Within DFT (r2SCAN), AgPdRhO<sub>4</sub> [Imma] (at a temperature of 600 K) is found to have a cubic anharmonicity of the forces at classical thermal amplitudes as a percentage of the harmonic term of 20, a percentage contribution of four-phonon processes to the scattering of heat-carrying phonons of 11 and a percentage of lattice thermal conductivity from wave-like tunnelling of 14.

CaZnSi<sub>2</sub>N<sub>4</sub> [I-4] (at a temperature of 600 K) was studied in DFT (r2SCAN), where its cubic anharmonicity of the forces at classical thermal amplitudes as a percentage of the harmonic term equals 17, its percentage contribution of four-phonon processes to the scattering of heat-carrying phonons equals 12 and its percentage of lattice thermal conductivity from wave-like tunnelling equals 13.

Within r²SCAN+U, Ba<sub>3</sub>Fe<sub>2</sub>WO<sub>9</sub> [P-3m1] (at a temperature of 300 K) is found to have a cubic anharmonicity of the forces at classical thermal amplitudes as a percentage of the harmonic term of 16, a percentage contribution of four-phonon processes to the scattering of heat-carrying phonons of 6 and a percentage of lattice thermal conductivity from wave-like tunnelling of 10.

MnGeS3 [P21/c] (at 300 K) was studied in r²SCAN+rVV10, where its cubic anharmonicity of the forces at classical thermal amplitudes as a percentage of the harmonic term equals 18, its percentage contribution of four-phonon processes to the scattering of heat-carrying phonons equals 13 and its percentage of lattice thermal conductivity from wave-like tunnelling equals 8.

double perovskite Cs<sub>2</sub>NaInF<sub>6</sub> (at a temperature of 300 K) was studied in DFT (r2SCAN), where its cubic anharmonicity of the forces at classical thermal amplitudes as a percentage of the harmonic term equals 27, its percentage contribution of four-phonon processes to the scattering of heat-carrying phonons equals 13 and its percentage of lattice thermal conductivity from wave-like tunnelling equals 12.

Dy<sub>3</sub>S<sub>2</sub>Cl<sub>5</sub> [Pnma] (at a temperature of 300 K) was studied in DFT (r2SCAN), where its cubic anharmonicity of the forces at classical thermal amplitudes as a percentage of the harmonic term equals 17, its percentage contribution of four-phonon processes to the scattering of heat-carrying phonons equals 14 and its percentage of lattice thermal conductivity from wave-like tunnelling equals 28.

CoSb<sub>2</sub>O<sub>4</sub> [P4<sub>2</sub>/m] (at a temperature of 600 K) was studied in r²SCAN+U, where its cubic anharmonicity of the forces at classical thermal amplitudes as a percentage of the harmonic term equals 23, its percentage contribution of four-phonon processes to the scattering of heat-carrying phonons equals 33 and its percentage of lattice thermal conductivity from wave-like tunnelling equals 35.

Within DFT (r2SCAN), Bi<sub>4</sub>O<sub>7</sub> [P-1] (at a temperature of 300 K) is found to have a cubic anharmonicity of the forces at classical thermal amplitudes as a percentage of the harmonic term of 16, a percentage contribution of four-phonon processes to the scattering of heat-carrying phonons of 27 and a percentage of lattice thermal conductivity from wave-like tunnelling of 46.

wurtzite-derived beryllium silicon nitride (at a temperature of 300 K) was studied in DFT (r2SCAN), where its cubic anharmonicity of the forces at classical thermal amplitudes as a percentage of the harmonic term equals 10, its percentage contribution of four-phonon processes to the scattering of heat-carrying phonons equals 2 and its percentage of lattice thermal conductivity from wave-like tunnelling equals 0.00.

CrTeS [F-43m] (at 300 K) was studied in DFT (r2SCAN), where its cubic anharmonicity of the forces at classical thermal amplitudes as a percentage of the harmonic term equals 20, its percentage contribution of four-phonon processes to the scattering of heat-carrying phonons equals 8 and its percentage of lattice thermal conductivity from wave-like tunnelling equals 10.

Within r²SCAN+rVV10, AgInSiSe<sub>4</sub> [I-4] (at a temperature of 300 K) is found to have a cubic anharmonicity of the forces at classical thermal amplitudes as a percentage of the harmonic term of 19, a percentage contribution of four-phonon processes to the scattering of heat-carrying phonons of 16 and a percentage of lattice thermal conductivity from wave-like tunnelling of 3.

CuPt-ordered InGaP<sub>2</sub> (at a temperature of 300 K) was studied in DFT (r2SCAN), where its cubic anharmonicity of the forces at classical thermal amplitudes as a percentage of the harmonic term equals 16, its percentage contribution of four-phonon processes to the scattering of heat-carrying phonons equals 20 and its percentage of lattice thermal conductivity from wave-like tunnelling equals 0.00.

hexagonal boron nitride (at a temperature of 300 K) was studied in r²SCAN+rVV10, where its cubic anharmonicity of the forces at classical thermal amplitudes as a percentage of the harmonic term equals 9, its percentage contribution of four-phonon processes to the scattering of heat-carrying phonons equals 9 and its percentage of lattice thermal conductivity from wave-like tunnelling equals 0.00.

Within DFT (r2SCAN), Li<sub>2</sub>GaAlSe<sub>4</sub> [I-4] (at a temperature of 300 K) is found to have a cubic anharmonicity of the forces at classical thermal amplitudes as a percentage of the harmonic term of 20, a percentage contribution of four-phonon processes to the scattering of heat-carrying phonons of 12 and a percentage of lattice thermal conductivity from wave-like tunnelling of 1.

Within DFT (r2SCAN), foordite tin niobate (at a temperature of 300 K) is found to have a cubic anharmonicity of the forces at classical thermal amplitudes as a percentage of the harmonic term of 14, a percentage contribution of four-phonon processes to the scattering of heat-carrying phonons of 17 and a percentage of lattice thermal conductivity from wave-like tunnelling of 25.

AgCd<sub>2</sub>AlSe<sub>4</sub> [I-42m] (at a temperature of 300 K) was studied in r²SCAN+rVV10, where its cubic anharmonicity of the forces at classical thermal amplitudes as a percentage of the harmonic term equals 23, its percentage contribution of four-phonon processes to the scattering of heat-carrying phonons equals 35 and its percentage of lattice thermal conductivity from wave-like tunnelling equals 6.

Cu2CrS4 [P-42m] (at 600 K) was studied in r²SCAN+rVV10, where its cubic anharmonicity of the forces at classical thermal amplitudes as a percentage of the harmonic term equals 25, its percentage contribution of four-phonon processes to the scattering of heat-carrying phonons equals 15 and its percentage of lattice thermal conductivity from wave-like tunnelling equals 5.

YMgInS<sub>4</sub> [Imma] (at a temperature of 600 K) was studied in DFT (r2SCAN), where its cubic anharmonicity of the forces at classical thermal amplitudes as a percentage of the harmonic term equals 29, its percentage contribution of four-phonon processes to the scattering of heat-carrying phonons equals 13 and its percentage of lattice thermal conductivity from wave-like tunnelling equals 9.

Within DFT (r2SCAN), BaAl<sub>2</sub>Sb<sub>2</sub>O<sub>7</sub> [R32] (at a temperature of 600 K) is found to have a cubic anharmonicity of the forces at classical thermal amplitudes as a percentage of the harmonic term of 23, a percentage contribution of four-phonon processes to the scattering of heat-carrying phonons of 25 and a percentage of lattice thermal conductivity from wave-like tunnelling of 22.

Within DFT (r2SCAN), CuScZrS<sub>4</sub> [Imma] (at a temperature of 300 K) is found to have a cubic anharmonicity of the forces at classical thermal amplitudes as a percentage of the harmonic term of 20, a percentage contribution of four-phonon processes to the scattering of heat-carrying phonons of 7 and a percentage of lattice thermal conductivity from wave-like tunnelling of 5.

D0a TiCu<sub>3</sub> (at a temperature of 600 K) was studied in DFT (r2SCAN), where its cubic anharmonicity of the forces at classical thermal amplitudes as a percentage of the harmonic term equals 24, its percentage contribution of four-phonon processes to the scattering of heat-carrying phonons equals 17 and its percentage of lattice thermal conductivity from wave-like tunnelling equals 12.

Within r²SCAN+rVV10, La<sub>3</sub>AgSnSe<sub>7</sub> [P6<sub>3</sub>] (at a temperature of 300 K) is found to have a cubic anharmonicity of the forces at classical thermal amplitudes as a percentage of the harmonic term of 19, a percentage contribution of four-phonon processes to the scattering of heat-carrying phonons of 9 and a percentage of lattice thermal conductivity from wave-like tunnelling of 14.

MgHf<sub>2</sub>O<sub>5</sub> [Cmcm] (at a temperature of 600 K) was studied in DFT (r2SCAN), where its cubic anharmonicity of the forces at classical thermal amplitudes as a percentage of the harmonic term equals 19, its percentage contribution of four-phonon processes to the scattering of heat-carrying phonons equals 13 and its percentage of lattice thermal conductivity from wave-like tunnelling equals 10.

Within r²SCAN+rVV10, ZnSnSbAs [Cc] (at a temperature of 600 K) is found to have a cubic anharmonicity of the forces at classical thermal amplitudes as a percentage of the harmonic term of 26, a percentage contribution of four-phonon processes to the scattering of heat-carrying phonons of 18 and a percentage of lattice thermal conductivity from wave-like tunnelling of 3.